DFT results

Crystal, System, Theory, Remark, Result
amorphous SiO2 surface bearing 4.1 OH groups per nm², "reaction OH* + triazole → C2H2N3* + H2O (triazole = 1,2,4-triazole), 1.45 nm² periodic slab, gas held at 10 Pa", transition-state theory on r2SCAN+rVV10, not checked against measurements; one patch of a glass that a learned potential made; the slab has a lower form, "Ea,des of the gaseous product at 250 °C (Arrhenius) 0.63 eV; log10 of the frequency factor for desorption of the gaseous product in s⁻¹ at 250 °C 15.3; decadic logarithm of the rate constant for release of the gaseous product from the surface in s⁻¹ at 250 °C 9.3"
Cu, "V_{Cu} migration, path: a nearest-neighbour hop", GGA-PBEsol, this method missed its lab check, "lowest principal value of the migration dipole tensor, P_saddle − ⟨P_ground⟩ with the ground state averaged over its orientations (positive when it dilates the lattice) -0.7 eV; intermediate principal value of the saddle-point elastic dipole tensor relative to the orientation-averaged ground state (positive = expansive) -0.1 eV; max. principal value of the migration dipole tensor, transition state minus orientational average of the ground state (> 0 for expansion) 5.7 eV"
the reaction cyclo[C(CHC)CCCHCHCH]* → CCHCHCHC(C)CHC* on Ru(0001), -, harmonic transition-state theory on r2SCAN+rVV10//rev-vdW-DF2, the same calculation in rev-vdW-DF2 missed its lab check on barriers, "200 °C forward rate constant, log10(k/s⁻¹) 3.7; 300 °C forward rate constant, log10(k/s⁻¹) 5.4; 400 °C forward rate constant, log10(k/s⁻¹) 6.6; decadic logarithm of the backward rate coefficient in s⁻¹ at 300 °C 1.9"
amorphous 3:2:1 indium-gallium-zinc oxide, "O atom (neighbours Zn at 2.06 Å (which has 5 O), In at 2.15 Å (5 O), In at 2.16 Å (6 O), In at 2.24 Å (6 O); 2.68 Å from the defect) at interstitial H (charge -1; as H on metal; nearest metals In at 1.9 Å, In at 1.9 Å, Zn at 2.7 Å, In at 3.2 Å and In at 3.3 Å)", r²SCAN, such values missed their lab check; a learned potential made the glass; usually not the lowest form at this charge, ¹⁷O quadrupole coupling C_Q (eQV_zz/h) 1.99 MHz; asymmetry ηQ of the quadrupole coupling tensor 0.68
the reaction Zn(N(CH3)2)(C2H5)* → Zn(N(CH3)2)* + C2H5* on W(110), -, harmonic transition-state theory on optB88-vdW//rev-vdW-DF2, the same calculation in rev-vdW-DF2 missed its lab check on barriers, "200 °C forward rate constant, log10(k/s⁻¹) 7.8; 300 °C forward rate constant, log10(k/s⁻¹) 8.4; 400 °C forward rate constant, log10(k/s⁻¹) 8.8; common logarithm of the rate constant of the back reaction in s⁻¹ per site, at 300 °C and unit coverages 4.4; log10 of the reaction probability per incident gas molecule at 300 °C 0.0"
"polar orthorhombic (Pca2_1) ZrO2, Ce on 6.25% of cation sites, dopants filling adjacent cation planes in turn, planes normal to the polar phase's c axis", "no applied stress, Zr30Ce2O64 supercell, polarization reversed uniformly by way of the tetragonal phase", r²SCAN, the same calculation in r2SCAN+rVV10 missed its lab check; real films switch at far lower fields, "forward intrinsic coercive field (maximum-slope estimate from the switching path) 8.0 MV/cm; backward-switching intrinsic Ec, from the steepest gradient of the energy–polarization path 8.0 MV/cm"
hydroxyl-terminated wurtzite ZnO(0001) with bridging OH at a surface density of 5.6 nm⁻², "C atom (in C2H5S; bonded to 3 H and C) of reacted EtSH (split into C2H5S (on Zn) and H (on O)), adsorbate coverage of 0.92 per nm²", r2SCAN ΔSCF on r2SCAN+rVV10 geometries, "its lab check passed, but had no case like this; the slab has an unscreened polarization field; the slab's own field lowers the top's lines by roughly 0.2 eV against the substrate's; other products may be lower", C 1s XPS binding energy referred to the vacuum level of the surface before adsorption and calibrated to a single measured peak 288.55 eV
substitutional F at the O site in amorphous InGaZnO4, "O site originally coordinated by Ga (1.82 Å) and two In (2.10, 2.11 Å), EF at the CBM, referenced to ½F2 and ½O2", HSE, a learned potential made the glass; not checked against measurements; one site in one model, formation energy at charge +1 -1.17 eV